Simulation summary

La4GeTe3 (Cmmm), (201) surface plane; r²SCAN+rVV10; workfunction: 2.91 eV
RuScP (P-62m), (20-21) surface plane; r²SCAN; workfunction: 3.88 eV
LiBC (P63/mmc), (0001) surface plane; r²SCAN; workfunction: 1.52 eV
Ti4MoTe4 (I4/m), (130) surface; r²SCAN; workfunction: 3.85 eV
Co3Fe2Si (Cmmm), (131) surface plane; r²SCAN; workfunction: 4.82 eV
AuSi (Cmcm), (110) surface plane; r²SCAN+rVV10; workfunction: 4.37 eV
ZnHf3N (Cmcm), (130) surface plane; r²SCAN+rVV10; workfunction: 3.99 eV
Co17Zr2 (R-3m), (10-11) surface plane; r²SCAN; workfunction: 4.31 eV